First-principles data

tetragonal Al2S3, Al interstitial
functional: r²SCAN with HSE06 band edges
remark: further charges may be stable
transition level (3+/+) above Ev: 2.04 eV
transition level (3+/+) below Ec: 0.54 eV

orthorhombic perovskite YGaO3, O interstitial
functional: HSE
donor level (+/0) above Ev: 0.89 eV
donor level (+/0) below Ec: 4.92 eV
transition level (0/2-) above Ev: 3.54 eV
transition level (0/2-) below Ec: 2.28 eV

BaHI3O9 (P21/c), missing O atom, site 4e at 0.23 0.63 0.49
functional: HSE
transition level (2+/0) above Ev: 1.66 eV
transition level (2+/0) below Ec: 3.08 eV

2H-MoS2 (P63/mmc), substitutional La impurity at the Mo site
functional: HSE
remark: further charges may be stable
acceptor level (0/-) above Ev: 0.38 eV
acceptor level (0/-) below Ec: 1.08 eV
double acceptor level (-/2-) above Ev: 0.74 eV
double acceptor level (-/2-) below Ec: 0.72 eV

BaSb2O6 (P-31m), substitutional K impurity at the Ba site
functional: DD-RSH-CAM
donor level (+/0) above Ev: 1.91 eV
donor level (+/0) below Ec: 4.89 eV
acceptor level (0/-) above Ev: 2.39 eV
acceptor level (0/-) below Ec: 4.41 eV

MgGeP2 (I-42d), substitutional O impurity at the P site
functional: HSE
donor level (+/0) above Ev: 0.51 eV
donor level (+/0) below Ec: 1.60 eV
acceptor level (0/-) above Ev: 1.25 eV
acceptor level (0/-) below Ec: 0.86 eV

InGaAs2 (I-42d), interstitial Ga
functional: r²SCAN+rVV10 with HSE06 band edges
donor level (+/0) above Ev: 0.86 eV
donor level (+/0) below Ec: 0.00 eV

wurtzite ZnO (P63mc), complex of a substitutional Na impurity at the Zn site and a substitutional S impurity at the O site
functional: r²SCAN
transition level (3+/+) above Ev: -0.18 eV
transition level (+/-) above Ev: -0.04 eV

Y4Ti3GeO14 (R-3m), O vacancy, site 18h at 0.13 0.87 0.44
functional: HSE
remark: further charges may be stable
transition level (2+/0) above Ev: 3.60 eV
transition level (2+/0) below Ec: 0.89 eV

o-HfO2 (Pca21), complex of a substitutional Ti impurity at the Hf site and a missing Hf atom
functional: HSE
remark: Ti_Hf–v_Hf(+2) can rearrange into a lower defect; the host may rearrange around Ti_Hf–v_Hf(+2); the host may rearrange around Ti_Hf–v_Hf(0); Ti_Hf–v_Hf can rearrange into a lower defect
transition level (2+/0) above Ev: 0.51 eV
transition level (2+/0) below Ec: 5.57 eV

sillenite Bi12SiO20, O interstitial
functional: r²SCAN with HSE06 band edges
remark: further charges may be stable
transition level (2+/0) above Ev: 0.93 eV
transition level (2+/0) below Ec: 2.68 eV
transition level (0/2-) above Ev: 1.44 eV
transition level (0/2-) below Ec: 2.17 eV

Ca3In2Si3O12 (Ia-3d), substitutional Li impurity at the Ca site
functional: HSE
remark: further charges may be stable
acceptor level (0/-) above Ev: 1.04 eV
acceptor level (0/-) below Ec: 4.63 eV